Simulation summary

* tetragonal SrTiO3 (I4/mcm), Ta on Ti's site, charge +1, atom: Sr with 12 O at 2.65 to 2.89 Å, 3.4 Å from the defect: PBEsol ΔSCF on r²SCAN geometries (remark: such values missed their lab check, which had only other elements) Sr 3d BE shift vs. pristine crystal 0.05 eV
* ordered Hf₀.₅Zr₀.₅O₂ (Pc, No. 7), strontium–carbon complex (Sr_Hf–C_O), polar orthorhombic phase, Hf and Zr in alternate (001) planes, charge -2, on the O site with 2 Hf at 2.12 to 2.24 Å and 2 Zr at 2.15 to 2.26 Å, atom: Sr with 7 O at 2.32 to 2.89 Å and 1 C at 2.54 Å, part of the defect: HSE06 ΔSCF on r²SCAN geometries (remark: such values missed their lab check, which had only other elements) Sr 3d XPS chemical shift vs. Sr on the Hf site (q = -2) 0.23 eV